{"compound": "KSbB2O6", "space_group": "R-3", "system": "temperature: 300", "method": "Boltzmann equation in PET-MAD, on a structure that the potential relaxed and DFT didn't", "isotropic average of the lattice thermal conductivity κl at 300 K from MLP-based BTE calculations [W/(m K)]": 6.60, "κL along the highest-κL direction (BTE, MLIP, 300 K) [W/(m K)]": 8.95, "lowest directional lattice thermal conductivity at 300 K from the Boltzmann transport equation with a machine-learning interatomic potential [W/(m K)]": 1.90, "ratio of largest to smallest principal lattice thermal conductivity at 300 K from the phonon Boltzmann equation with a machine-learnt potential": 4.71, "direction-averaged LTC in the isotopically pure limit at 300 K (MLP-based phonon BTE) [W/(m K)]": 6.68, "average phonon linewidth as a percentage of frequency at 300 K from a BTE calculation with a machine learning potential (MLP) [%]": 1.6}
{"compound": "α-As2Te3", "space_group": "C2/m", "method": "r2SCAN+D4", "density [g/cc]": 5.98, "ΔE vs. competing phases [meV/atom]": -3, "experiment": "density 6.25 g/cm³ (monoclinic)"}
{"compound": "LiAs", "space_group": "P212121", "method": "r2SCAN, averaged at 300 K", "avg. mh* [mₑ]": 0.72}
{"compound": "Sr5Au4Te3", "space_group": "P-3m1", "method": "r2SCAN+rVV10", "calculated energy band gap [eV]": 0.00}
{"compound": "Ge2O3", "space_group": "R-3", "method": "rev-vdW-DF2", "heat of formation [eV per atom]": -1.55}
{"compound": "Ti2MoAl", "space_group": "Fm-3m", "method": "r2SCAN", "heat of formation [eV per atom]": -0.35}
{"compound": "Mn2Pd4As", "space_group": "I4/mmm", "method": "r2SCAN, from the Fermi surface", "directionally averaged Drude plasma energy [eV]": 3.30}
{"compound": "KNaPO3F", "space_group": "P21/m", "method": "r2SCAN", "net magnetization [μB/atom]": 0.00}